Computed values

| compound | symmetry | theory | remark | result |
|---|---|---|---|---|
| Sc3V6C8 | R-3c | r2SCAN | the magnetic order is undecided | highest magnetic moment on any atom 0.18 μB; magnetization 0.00 T; spin polarization ratio at the Fermi energy (absolute value) 0.00 %; energy by which FM order is favored over the best competing order -1 meV per magnetic atom |
| Ca5Mn4FeO10 | C2/m | r2SCAN+U | - | highest magnetic moment on any atom 4.31 μB; magnetization 0.00 T; energy by which FM order is favored over the best competing order -7 meV per magnetic atom |
| BaTa10Ru8 | P4/mmm | r2SCAN | - | highest magnetic moment on any atom 0.31 μB; magnetization 0.00 T; spin polarization ratio at the Fermi energy (absolute value) 0.00 %; energy by which FM order is favored over the best competing order -10.1 meV per magnetic atom |
| CrNb10VAsTe15 | Pm | r2SCAN | the magnetic order is undecided | highest magnetic moment on any atom 3.00 μB; magnetization 0.06 T; spin polarization ratio at the Fermi energy (absolute value) 6 %; energy by which FM order is favored over the best competing order 2 meV per magnetic atom |
| Gd4NiHf2O12 | P1 | r2SCAN | the magnetic order is undecided | highest magnetic moment on any atom 6.83 μB; magnetization 0.00 T; energy by which FM order is favored over the best competing order -2 meV per magnetic atom |
| SrBi7Cu7RuO8Se8 | Pm | r2SCAN | the magnetic order is undecided | highest magnetic moment on any atom 2.12 μB; magnetization 0.08 T |
| La2Ti2Sn2C | I4/mmm | r2SCAN | - | highest magnetic moment on any atom 0.44 μB; magnetization 0.14 T; spin polarization ratio at the Fermi energy (absolute value) 92 %; energy by which FM order is favored over the best competing order 21 meV per magnetic atom |
| Cr18Si5O33(CH3)5(BO3) | P3 | r2SCAN+U+rVV10 | - | highest magnetic moment on any atom 2.38 μB; magnetization 0.00 T; energy by which FM order is favored over the best competing order -84 meV per magnetic atom |